formula  symmetry  functional  E(VB) − E(VB−1) [eV]
CH5FO4PSc  P2_12_12_1  r²SCAN+rVV10  0.00
RbTl2PaF8  I-4m2  r2SCAN  0.00
Dy3CuSnS7  P6_3  r2SCAN  0.00
Tl2SiSeS2  P-1  r²SCAN+rVV10  0.13
C24H12I4N2  P-1  r²SCAN+rVV10  0.18
Pb3O4  Pbam  r2SCAN  0.59
C13H17NO2S  P-1  r²SCAN+rVV10  0.00
KNa2Sn2Cl7  Imm2  r²SCAN+rVV10  0.30
SeI2  Fd-3m  r²SCAN+rVV10  0.00
Tl2UTe2O8  P-1  r2SCAN  0.12
C18H32Cl2N12O4Zn  P-1  r²SCAN+rVV10  0.00
Ag2SiTe3  Cmc21  r²SCAN+rVV10  0.06
LaOBr  P4/nmm  r2SCAN  0.00
La3YTe6  Pnnm  r²SCAN+rVV10  0.08
K2Li2TiSe4  I-42m  r²SCAN+rVV10  0.01
Cs4NiP2S8  P-1  r²SCAN+rVV10  0.00
Ca5P3F  P6_3/mcm  r2SCAN  1.33
Cu3I2Cl  Imm2  r²SCAN+rVV10  0.01
C15H17N3O  P-1  r²SCAN+rVV10  0.03
ZnAlF5  Immm  r2SCAN  0.26
LaHCl2  R3m  r²SCAN+rVV10  0.59
K2PmSmTe4  P2/m  r²SCAN+rVV10  0.00
Ga2GeO4  Ama2  r2SCAN  0.20
Li2SrTiS4  I-42m  r2SCAN  0.38